First-principles data

DFT (PBEsol) run on ScIr2Al (Fm-3m) finished: B0 = 214 GPa
r2SCAN+U run on CrTiNbO6 (P-421m) finished: crystallographic density Dx = 4.96 g/cm^3, signed distance to the hull of all other phases (positive above) = 4 meV atom⁻¹
DFT (r2SCAN) run on K2Ba4Sn7Sb2O24 (C2/m) finished: mean atomic volume = 16.1 Å³ per atom
DFT (r2SCAN) run on Y3RhO (I4/mcm) finished: crystallographic density Dx = 6.33 g/cm^3, signed distance to the hull of all other phases (positive above) = 131 meV atom⁻¹, cohesive energy = 5.70 eV per atom, DOS at the Fermi level = 1.06 per eV per atom
DFT (r2SCAN) run on MgCuAs (P4/nmm) finished: crystallographic density Dx = 5.50 g/cm^3, signed distance to the hull of all other phases (positive above) = 22 meV atom⁻¹, cohesive energy = 3.25 eV per atom
Boltzmann equation in PET-MAD, on a structure that the potential relaxed and DFT didn't run on Ag6SiSO8 (I41/amd), temperature: 300 finished: MLIP-BTE ⟨κ_lat⟩ at room temperature = 1.30 W m-1 K-1, κph at room temperature along the most thermally conductive direction, from the BTE using a machine learning potential (MLP) = 1.49 W m-1 K-1, LTC in the most thermally resistive direction at room temperature from the phonon Boltzmann equation with MLIP force constants = 1.20 W m-1 K-1, max/min LTC anisotropy at room temperature (MLIP-BTE) = 1.23, direction-averaged LTC in the isotopically pure limit at room temperature (MLP-based phonon BTE) = 1.30 W m-1 K-1, mean relative phonon linewidth at room temperature (BTE, machine-learning potential) = 5.02 %
r2SCAN+U run on NbVO4 (I41md) finished: maximum magnetic moment on an individual atom = 1.52 Bohr magnetons, magnetisation μ0M = 0.35 T, E(lowest non-FM order) − E(FM) = 6 meV per magnetic atom
r2SCAN+rVV10 run on 1T-zirconium(IV) sulfide (P-3m1) finished: E_f = -1.80 eV per atom [expt.: formation enthalpy -577.4 kJ/mol (hexagonal, 298 K)]